DFT results

With r2SCAN+SOC, we obtain for Ag2CuSnSe4 (I-42m, #121) a D(E) averaged from about 0.4 eV below to about 0.4 eV above EF of 0.498 states/eV per atom.
With r²SCAN, we obtain for the Tl2RuCl2Br4 (110) surface (C2/m, #12) (5.7 Å film) an ionisation energy of 6.19 eV.
With HSEsol, we obtain for the Ti5In4Al (101) surface (P4/mmm, #123) (8.7 Å film) a D(E) averaged from about 0.2 eV below to about 0.2 eV above EF of 0.495 states/eV per atom.
Calculations on a neutral lanthanum vacancy in La2IrNi4Sb3 (P-4m2, #115) (30-atom cell) with r²SCAN yield a D(E) averaged from about 0.4 eV below to about 0.4 eV above EF of 0.907 states/eV per atom.
Calculations on the TlMnSbI6 (11-20) surface (P312, #149) (7.5 Å film) with r2SCAN+rVV10 yield a net spin moment of 0.56 Bohr magnetons per atom.
Calculations on neutral interstitial hydrogen in MoSi (P4/nmm, #129) (32-atom cell, Mo-rich) with r²SCAN yield a defect formation energy of 0.45 eV.
With r²SCAN, we obtain for substitutional tin on the boron site in c-boron nitride (1 in 27) a lattice parameter a of 3.677 Å, a doped-site bond distance d_avg, averaged over the 4 nearest neighbours of 1.890 Å and a relative change in mean atomic volume of 5.382 %.
With r²SCAN, we obtain for a neutral nitrogen vacancy (site 3 of 3) in ScHf4N5 (R-3m, #166) (30-atom cell) an average outward movement of the atoms coordinating the defect site of 0.068 Å and a displacement d_max of the most displaced host atom of 0.091 Å.
Calculations on Co3NiSe2S6 (C2/m) with PET-OMat-S (machine-learned potential) (remark: doubtful: it includes the strain energy of another functional's geometry) yield a mixing energy relative to Co3NiSe8 and Co3NiS8 in the C2/m structure of -0.280 meV/atom.
Calculations on the Ca3InN3 (0001) surface (P6_3/m, #176) (7.5 Å film) with GGA-PBEsol yield a surface energy γ of 0.60 J m⁻².
With HSE, we obtain for Pb substituting for Sn in Zn2SnGeAs4 (I-4) (1 in 5) a substitution energy of 0.67 eV.
With HSE06+D3(BJ), we obtain for the neutral sulfur self-interstitial in VSnS3Te (P3m1, #156) (24-atom cell, from the pure elements) (remark: doubtful: it includes the strain energy of another functional's geometry) a defect formation energy of 0.51 eV.
Calculations on a neutral silicon-on-nickel antisite in Sr2NiSi3 (Pmm2, #25) (24-atom cell, from the pure elements) with SCAN (remark: doubtful: it includes the strain energy of another functional's geometry) yield a defect formation energy of 0.56 eV.
Calculations on the Rb2PdH4 (100) surface (P4_2/mnm, #136) (11.6 Å film) with AM05 yield an ionisation energy of 4.13 eV.
Calculations on the HfSnGe2O8 (100) surface (Cmmm, #65) (9.7 Å film) with GGA-PBEsol yield a CBM depth below vacuum of 6.92 eV.
Calculations on the PdFeOTe (100) surface (P4/nmm, #129) (5.8 Å film) with HISS (remark: doubtful: this k-mesh is coarse for a metal) yield a workfunction of 4.63 eV.